DFT results

Formula; Symmetry; Method; Remark; Formation energy [eV/atom]
La2Rh4FeSb3; No. 115; revTPSS; doubtful: it includes the strain energy of another functional's geometry; -0.74
YbRu3B2; P6/mmm; PET-OMat-S (machine-learned potential); -; -0.46
2H-NbSe2; -; RPA@r²SCAN; doubtful: a label or description may not fit the structure that was computed; -0.94
IrPtAg3Al5; P4mm; DFT (r2SCAN); -; -0.39
LiCaFe2F7; No. 74; PBE+U; -; -3.10
MgCdHg4Zn2Te8; No. 8; PBEsol+D3(BJ); doubtful: it includes the strain energy of another functional's geometry; -0.15
InBiSSe2; No. 156; hybrid DFT (HSE06); doubtful: it includes the strain energy of another functional's geometry; -0.48
Sr2ZrTiO6; No. 123; DFT (LDA); -; -3.57